DFT results

Calculations on Ba2CaSe3 [P-3m1] (on the lattice of Ba2CaTe3) with WC yield a computed min. direct gap of 1.895 eV.
Calculations on Cd2PbS2Te [Imm2] (on the lattice of Cd2HgS2Te) with DFT-HSE06 yield a mean nearest-neighbor separation of 2.573 angstrom and an average distance from the Pb site to its 4 nearest neighbors of 2.913 angstrom.